First-principles data

hydroxylated α-cristobalite SiO2(101) (single silanols, 4.9 OH/nm²), C atom (in C3H7AlO; bonded to H, O and 2 C) of the adsorbed product of the step O-AlMe(OiPr)* + H → O-Al(OiPr)* + CH4 (earlier: AlMe2(OiPr) monomer binds at O-H and loses Me as CH4), coverage 0.61 × 10¹⁴ cm⁻² by r2SCAN on r2SCAN+rVV10 geometries (remark: the product may have lower forms) => Bader charge of C (ground state) 0.54 e, Bader charge of C (with the core hole, counting its charge) -0.56 e, adsorbate's gain of Bader electrons with the core hole (which overstates the charge transfer) 0.10